First-principles data

- Sr2AgSn2 (C2/m): r2SCAN unscreened Drude plasma frequency ħω_p 2.76 eV, unscreened plasma energy (minimum over polarisation directions) 1.95 eV, lowest plasmon energy 11.45 eV, solar absorptivity of the opaque material 55 %, T_vis of a 10 nm film 27 %, width of the energy range where the principal components of Re ε differ in sign 0.06 eV